Calculated properties

- TaWRh4Ni2 [Cm], 2 + 2 superlattice: DFT (r2SCAN) average volume per atom 13.5 Å3/atom
- Sn2SeS [Pm], 1 + 1 superlattice: r2SCAN+rVV10 average volume per atom 25.7 Å3/atom
- Ga2VPO8 [P-4], 1 + 1 superlattice: DFT (PBEsol) average volume per atom 16.9 Å3/atom
- Ni6SnSb [R-3m], 2 + 2 superlattice: DFT (r2SCAN) average volume per atom 12.6 Å3/atom